Simulation summary

When a vacancy of Sc next to interstitial H in cubic Sc2O3 [Ia-3] (charge -2, on the Sc site with 6 O at 2.08 to 2.16 Å) is calculated with r2SCAN (remark: such values missed their lab check, which had only other elements), the ΔE<sub>B</sub>(Sc 2p) w.r.t. perfect bulk (initial-state approx., 1 atom, 3.0 Å from defect center) is -0.45 eV, the ΔE<sub>B</sub>(Sc 2p) w.r.t. perfect bulk (initial-state approx., 1 atom, 3.2 Å from defect center) is -0.30 eV, the initial-state Sc 2p core-level binding-energy shift relative to the perfect crystal (single atom 3.3 Å from the defect center, lower value of the 2 inequivalent sites at that distance) is -0.63 eV, the initial-state chemical shift of the scandium 2p binding energy, referenced to the perfect lattice, for the atom with the higher value of 2 distinct kinds lying 3.3 Å from the centre of the defect is -0.25 eV, the initial-state Sc 2p core-level binding-energy shift relative to the perfect crystal (single atom 3.5 Å from the defect center, lower value of the 2 inequivalent sites at that distance) is -0.80 eV and the initial-state chemical shift of the scandium 2p binding energy, referenced to the perfect lattice, for the atom with the higher value of 2 distinct kinds lying 3.5 Å from the centre of the defect is -0.67 eV.

We ran rev-vdW-DF2 on Ru(C2H5)Cp(CO)2 adsorbed on Ru(10-15) (remark: this method missed its lab check) and found that its chemisorption or physisorption energy (negative if bound) is -3.49 eV and its ΔE<sub>form</sub> (ref. Ru(s), CH<sub>4</sub>(g), H<sub>2</sub>O(g), H<sub>2</sub>(g)) is 7.71 eV.

When hexagonal ZnPdY [P-62m] (structure optimized with r2SCAN) is calculated with LAK + Boltzmann transport with a constant mean free path (remark: the same calculation in r2SCAN missed its lab check; a component's sign depends on the scattering that is assumed; so anisotropic that a polycrystal's value can lie far from the mean), the weak-field ordinary Hall coefficient at 295 K with the magnetic field along the a axis is -2.02 ×10⁻¹⁰ m³/C, the low-field ordinary R<sub>H</sub> (295 K, H ∥ c) is -0.128 ×10⁻¹⁰ m³/C and the directionally averaged low-field Hall coefficient R<sub>0</sub> at T = 295 K is -1.39 ×10⁻¹⁰ m³/C.

We ran r²SCAN+rVV10 on a free-standing (11-20) film of 16 cation layers cut from wurtzite (P63mc) AlN (bare) (remark: not checked against measurements) and found that its specific surface energy (mean of both faces) is 2.7 J m⁻², its E − E<sub>bulk</sub>(wurtzite, P63mc) is 285.6 meV per cation and its absolute electrostatic potential energy difference between the vacuum regions on either side of the slab is 0.00 eV.

When the BH<sub>3</sub> + F → BH<sub>2</sub> + HF reaction with all species adsorbed on Mo(321) is calculated with r²SCAN+rVV10//rev-vdW-DF2 (remark: the same calculation in rev-vdW-DF2 missed its lab check), the activation energy E<sub>a</sub> (reference: reactants adsorbed separately) is 1.90 eV.

We ran rev-vdW-DF2 on the elementary step Si(CH<sub>3</sub>)<sub>2</sub>(CHCH<sub>2</sub>)* → Si(CH<sub>3</sub>)(CHCH<sub>2</sub>)* + CH<sub>3</sub>* on θ-CuAl<sub>2</sub>(001) with Al termination (remark: not checked against measurements) and found that its Δ<sub>r</sub>E for separately adsorbed species is 0.02 eV.

We ran transition-state theory on rev-vdW-DF2//r²SCAN+rVV10 on the reaction N-H* + HfCl4 → N-HfCl3* + HCl at a full inhibitor layer of 1,2,4-triazole (bound by triazole + NH2* → C2H2N3* + NH3; 3.4 per nm²) on a-Si<sub>3</sub>N<sub>4</sub> surface bearing 4.3 NH<sub>2</sub> groups and 4.3 NH groups per nm² (1.16 nm² surface unit cell, gas-phase pressure of 10 Pa) (remark: not checked against measurements; its edge-sharing tetrahedra may be unusually reactive; one patch of a glass that a learned potential made; the slab has a lower form; with estimated vibrations) and found that its activation energy of the reaction from the adsorbed state, from the local Arrhenius slope at 250 °C is 1.95 eV, its log10(k/s⁻¹) from the adsorbed state at 250 °C is -5.7, its log10 of the rate constant of the reverse reaction in s⁻¹ at 250 °C is 8.1 and its log10 of the fraction of impinging molecules that react at 250 °C is -10.8.

When the band of the symmetric Si-C stretch of CH3 bonded to Si (one mode per cell) at the reacting site after the step SiMe3Cl → SiMe3* + Cl* on clean p(2×2)-reconstructed Si(100) surface with asymmetric dimers (cell covering 1.2 square nanometres) is calculated with r²SCAN+rVV10 (remark: the product may have lower forms), the harmonic vibrational frequency is 620 cm^-1 and the harmonic frequency with H replaced by D is 555 cm^-1.

When a Ga atom (bonded to 4 O; 3.83 Å from the defect) at an O vacancy (charge 0; the missing O was bonded to 1 Ga and 2 Zn; nearest metals Zn at 1.7 Å, Ga at 1.9 Å, Zn at 2.5 Å, Zn at 3.3 Å and Ga at 3.8 Å) in amorphous InGaZnO4 of low density (5.53 g/cm³) is calculated with r2SCAN (remark: such values missed their lab check; a learned potential made the glass; it may ionize in a larger cell), the ⁷¹Ga quadrupolar coupling constant C_Q is -9.5 MHz and the quadrupolar asymmetry is 0.74.

We ran r²SCAN+rVV10 on AlMe2Cl adsorbed on hydroxylated monoclinic HfO2(-111), with 2.3 terminal OH and 2.3 bridging OH per nm² (coverage 0.76 per nm², intact) (remark: not checked against measurements; counts from the monomer, though the vapour can be largely dimers) and found that its E<sub>slab</sub>+ads − E<sub>slab</sub> − E<sub>ads</sub>,free is -2.45 eV.

When the reaction AlH(CH3CH(CH3)O)* → Al(CH3CH(CH3)O)* + H* on Al-terminated γ-TiAl(110) is calculated with rev-vdW-DF2 (remark: this method missed its lab check), the E<sub>a</sub> from the adsorbed reactant is 0.46 eV.

We ran RPBE on the fcc Cu(111) / 2 atomic planes of hcp Ru(0001) / fcc Cu(111) junction (listed from the bottom up, coherent, strained by up to 6.5%, close-packed rows parallel, the two leads aligned) (remark: the same calculation in r2SCAN missed its lab check; an idealized interface; a layer is distorted or partly rebuilt) and found that its adhesion energy between the ruthenium layer and the upper copper is 2.75 J m⁻².

When CH<sub>3</sub>NCCH<sub>2</sub>(ads) → CH<sub>3</sub>N(ads) + CH<sub>2</sub>C(ads) on mixed-terminated (Al/Sc) Al<sub>3</sub>Sc(111) is calculated with optB88-vdW//rev-vdW-DF2 (remark: the same calculation in rev-vdW-DF2 missed its lab check), the E<sub>a</sub> from the adsorbed reactant is 0.98 eV and the transition-state level on the energy profile, with the gas-phase reactant as zero is -1.62 eV.

When a Si dangling bond with three Si back-bonds in the near-interface region of Si(001) covered by Al<sub>2</sub>O<sub>3</sub> (0.9 Å into the Si from interface 1, the upper (001) face of Si against Al2O3, total charge 0, reaction: Si-H → bare Si + H in a nearby bond) is calculated with HISS (remark: one path at one site in one model; the same calculation in HSE06 missed its lab check), the forward energy barrier is 2.24 eV.

When a Zn atom (bonded to 3 O; to 4 O without the defect; 1.70 Å from the defect) at an O vacancy (charge 0; the missing O was bonded to 1 Ga and 2 Zn; nearest metals Ga at 1.6 Å, Zn at 1.7 Å, Zn at 1.8 Å, In at 3.0 Å and Ga at 3.4 Å) in non-crystalline In–Ga–Zn oxide with [In]:[Ga]:[Zn] = 5:1:3 is calculated with r2SCAN (remark: such values missed their lab check; a learned potential made the glass), the C_Q(⁶⁷Zn) is 14.2 MHz and the quadrupolar asymmetry is 0.21.

When the removal of one surface atom as TiCl(g) on initially bare TiN(100), after adsorbing 2.8 Cl per nm² (0.71 nm² cell) is calculated with RPBE//r²SCAN+rVV10 (remark: not checked against measurements; an upper bound), the E<sub>rem</sub>, lowest value among the sites found, any ligands sourced from the surface is 6.72 eV.